When an F atom (bonded to B, and to Ti of the surface) of intact adsorbed BF3 on clean (101)-oriented anatase-type TiO2 surface (coverage 0.86 per nm²) is calculated with PBEsol ΔSCF on r²SCAN+rVV10 geometries (remark: its lab check passed, but had no case like this), the F 1s core ionization energy (relative to the vacuum level of the surface with no adsorbate, calibrated using one experimental peak) is 690.94 eV.
We ran r²SCAN+rVV10 on RuO4 adsorbed on Si(100)-(2×1), with one F on each dimer atom (coverage 0.85 per nm², intact) (remark: at best metastable, as a reacted form is lower in r2SCAN+rVV10) and found that its Bader charge on the adsorbate (net, positive for electron loss) is -0.02 e and its ΔE_vac on adsorption is -0.10 eV.
When the reaction O-Cu(dmap)* + H2O → O-Cu(OH)* + Hdmap (co-reactant's ligand exchange; following O-H* + Cu(dmap)2 → O-Cu(dmap)* + Hdmap; the grafted Cu is bonded to one O and one OH of the surface; dmap = 1-dimethylamino-2-propoxo) on silanol-terminated SiO2(101) in the α-cristobalite structure, α_OH = 4.9 OH/nm² (single silanols only) (1.63 nm² cell) is calculated with transition-state theory on HSE06-D3(BJ)//r²SCAN+rVV10 (remark: r2SCAN+rVV10 missed its lab check on barriers; the products lie above the transition state; the reference surface relaxed to a lower form), the log rate (base 10, s⁻¹ per free site) with the gas at 1 Torr as the initial state, at 100 °C is -1.6, the log rate (base 10, s⁻¹ per free site) with the gas at 1 Torr as the initial state, at 200 °C is -0.9, the log rate (base 10, s⁻¹ per free site) with the gas at 1 Torr as the initial state, at 300 °C is -0.4, the log rate (base 10, s⁻¹ per free site) with the gas at 1 Torr as the initial state, at 400 °C is 0.0, the log k (base 10, s⁻¹) referenced to the adsorbed state, T = 100 °C is 0.7 and the log k (base 10, s⁻¹) referenced to the adsorbed state, T = 200 °C is 3.3.
We ran DFT-r2SCAN on Ta on Al's site in wurtzite AlN (space group P63mc) (net spin 0 μB at charge +2 and 1 μB at charge +1) (remark: such values missed their lab check) and found that its energy released on relaxing charge state +2 from the equilibrium geometry of charge state +1 to its own is 0.82 eV, its dimensionless Huang–Rhys coupling constant S for the defect relaxing in charge state +2 from its charge +1 geometry is 18, its effective harmonic phonon energy of the q = +2 potential energy curve in the +2/+1 configuration coordinate diagram is 39 meV, its energy released on relaxing charge state +1 from the equilibrium geometry of charge state +2 to its own is 0.78 eV, its dimensionless Huang–Rhys coupling constant S for the defect relaxing in charge state +1 from its charge +2 geometry is 18 and its effective harmonic phonon energy of the q = +1 potential energy curve in the +2/+1 configuration coordinate diagram is 36 meV.